Computed values

Task: estimate the DFT-LDA result for a sheet of SnGeSe2 (+1.2% biaxial strain in its plane).
Answer: ionization potential (IP) 4.93 eV

Q: What does GGA-PBEsol give for a nanosheet of AgBP2S6?
A: The ionization potential (IP) is 5.75 eV.

Task: estimate the MS2 result for a sheet of WMoS2Se2.
Answer: ionization potential (IP) 5.63 eV

Q: What does optB86b-vdW give for a nanosheet of SnGeBi4Te8 (in-plane uniaxial ε = +2%, ⊥ shortest lattice translation, other dimensions kept constant) (remark: doubtful)?
A: The ionization potential (IP) is 5.29 eV.

Task: estimate the MS2 result for a sheet of As (+1% biaxial strain in its plane) (remark: doubtful: it relaxed to a cell whose proportions differ from the given one's by over 8%).
Answer: ionization potential (IP) 4.89 eV

Task: estimate the HSE06@PBE result for a nanosheet of SnGeSb4Se4Te4 (remark: doubtful: the step to a band edge, which was taken from another method's bands, may not hold here).
Answer: ionization potential (IP) 4.79 eV

Q: What does GGA-PBE give for a sheet of SnSSe (remark: doubtful)?
A: The ionization potential (IP) is 5.55 eV.

Task: estimate the GGA-PBEsol result for a nanosheet of BiSbSeTe2 (strained +1.5% along both in-plane axes) (remark: doubtful).
Answer: ionization potential (IP) 5.13 eV

Q: What does GGA-PBEsol give for a nanosheet of Ge2SSe (strained +1% along both in-plane axes)?
A: The ionization potential (IP) is 4.57 eV.

Task: estimate the r2SCAN+D3(BJ) result for a nanosheet of Sb2SSeTe (strained +4.5% along both in-plane axes) (remark: doubtful).
Answer: ionization potential (IP) 5.38 eV

Q: What does TPSS give for a sheet of AsSbSeTe2 (remark: doubtful)?
A: The ionization potential (IP) is 4.79 eV.

Task: estimate the optB88-vdW result for a nanosheet of W2S3Se (uniaxial strain ε_yy = +0.5%, y in-plane and ⊥ shortest lattice vector) (remark: doubtful).
Answer: ionization potential (IP) 5.55 eV